Simulation summary

compound & symmetry & method & shear modulus [GPa] & modulus of elasticity [GPa] \\
\hline
AlCoNb & Cmcm, #63 & r2SCAN meta-GGA & 94 & 240 \\
Ni2Ca3GeSi3O15 & P-1, #2 & r2SCAN meta-GGA & 77 & 196 \\
TiZr3C4 & R-3m, #166 & r2SCAN meta-GGA & 171 & 414 \\
Ba4Te3 & R-3m, #166 & r²SCAN+rVV10 & 11 & 28 \\
MoGaAl & Cmcm & r2SCAN meta-GGA & 104 & 256 \\
Al6As4S3 & Cmc21, #36 & r²SCAN+rVV10 & 31 & 78 \\
Al4ZnMgO8 & R3m, #160 & r2SCAN meta-GGA & 116 & 293 \\
Al25Y2N27 & Imm2, #44 & r2SCAN meta-GGA & 105 & 267 \\
PtRhSb2 & P-3m1, #164 & r2SCAN meta-GGA & 46 & 125 \\
half-Heusler RhScTe & - & r²SCAN+rVV10 & 53 & 140 \\
Al2SbAs & Pmc21, #26 & r²SCAN+rVV10 & 37 & 93 \\
WTeSe & P63mc, #186 & r²SCAN+rVV10 & 36 & 86 \\
CuLiRbPO4 & P32, #145 & r2SCAN meta-GGA & 27 & 69 \\
Na4Sb2O5 & P1, #1 & r2SCAN meta-GGA & 15 & 39 \\
Sr3Rb2Cl8 & C2/m, #12 & r²SCAN+rVV10 & 5 & 13 \\
Nb4SiC2 & Cmcm, #63 & r2SCAN meta-GGA & 120 & 308 \\